Simulation summary

crystal & space group & theory & result \\
\hline
MnAg$_{2}$Na$_{2}$Cl$_{6}$ & #12 & r2SCAN+U+rVV10 & average partial charge on sodium by Bader partitioning 0.88 e; average partial charge on silver by Bader partitioning 0.62 e; average partial charge on manganese by Bader partitioning 1.45 e; average partial charge on chlorine by Bader partitioning -0.74 e \\
K$_{5}$CsO & #15 & DFT-r2SCAN & average partial charge on cesium by Bader partitioning 0.58 e; average partial charge on potassium by Bader partitioning 0.19 e; average partial charge on oxygen by Bader partitioning -1.51 e \\